[rev-vdW-DF2] reaction TiI4* + SiH3* → TiI3* + SiH3I* on Si/Ti-terminated C54-TiSi2(131) (axes a < b < c) (remark: the saddle has no imaginary mode on a rigid slab): d_TS(Ti-I), breaking bond = 3.04 angstrom, I-Si bond length in the transition state (forming bond) = 3.00 angstrom, net Bader charge on the adsorbate in the activated complex = -0.90 e, ZPE correction to the forward barrier = 0.03 eV
[rev-vdW-DF2] the reaction Al(N(CH3)2)2* + TiI4* → Al(N(CH3)2)2I* + TiI3* on Al-terminated γ-TiAl(110) (remark: the program warned about an electronic state; close to its periodic image, so may depend on the cell's size): d_TS(Ti-I), breaking bond = 3.66 angstrom, Al-I bond length in the transition state (forming bond) = 3.18 angstrom, imaginary frequency of the transition state (magnitude, rigid slab) = 46 cm-1, net Bader charge on the adsorbate in the activated complex = -2.11 e